Task: estimate the r2SCAN meta-GGA result for Nd2HfN3 (P-3m1).
Answer: bulk modulus B<sub>0</sub> 186 GPa

Q: What does r2SCAN meta-GGA give for LaSc(BO<sub>3</sub>)<sub>2</sub> (P-1, No. 2)?
A: The bulk modulus B<sub>0</sub> is 132 GPa.

Task: estimate the r2SCAN meta-GGA result for Sc<sub>4</sub>TaC<sub>4</sub>Br (P6<sub>3</sub>/mmc, No. 194).
Answer: bulk modulus B<sub>0</sub> 144 GPa

Task: estimate the r2SCAN meta-GGA result for ZrTiSi (I4/mmm, No. 139).
Answer: bulk modulus B<sub>0</sub> 134 GPa

Task: estimate the r2SCAN+rVV10 result for pyrochlore Pb2Ta2O7 (Fd-3m).
Answer: bulk modulus B<sub>0</sub> 176 GPa

Task: estimate the r2SCAN meta-GGA result for ordered Mg<sub>0.5</sub>Cd<sub>0.5</sub>As<sub>2</sub> (Pc, No. 7).
Answer: bulk modulus B<sub>0</sub> 49 GPa

Task: estimate the r2SCAN meta-GGA result for K2Sn3O7 (Pnma).
Answer: bulk modulus B<sub>0</sub> 96 GPa

Q: What does r2SCAN meta-GGA give for Ti9C6Bi2 (C2/m)?
A: The bulk modulus B<sub>0</sub> is 146 GPa.

Task: estimate the r2SCAN meta-GGA result for cesium orthoborate (Cs<sub>3</sub>BO<sub>3</sub>) (R-3c, No. 167).
Answer: bulk modulus B<sub>0</sub> 29 GPa

Q: What does r2SCAN meta-GGA give for VAs2 (I4/mcm)?
A: The bulk modulus B<sub>0</sub> is 109 GPa.

Task: estimate the r2SCAN meta-GGA result for GdPaO<sub>4</sub> (I4<sub>1</sub>/amd, No. 141).
Answer: bulk modulus B<sub>0</sub> 207 GPa

Q: What does r2SCAN+U give for barium nickel diphosphate (BaNiP<sub>2</sub>O<sub>7</sub>) (P2<sub>1</sub>/c, No. 14)?
A: The bulk modulus B<sub>0</sub> is 66 GPa.

Task: estimate the r2SCAN meta-GGA result for Hf<sub>2</sub>W<sub>3</sub>Ru (R-3m, No. 166).
Answer: bulk modulus B<sub>0</sub> 235 GPa

Task: estimate the r2SCAN+rVV10 result for As<sub>4</sub>O<sub>8</sub> (C2/c, No. 15).
Answer: bulk modulus B<sub>0</sub> 20 GPa

Task: estimate the r2SCAN meta-GGA result for Zn3(AsO4)2 (R3).
Answer: bulk modulus B<sub>0</sub> 62 GPa

Q: What does r2SCAN+rVV10 give for LaInTe (P4/nmm, No. 129)?
A: The bulk modulus B<sub>0</sub> is 51 GPa.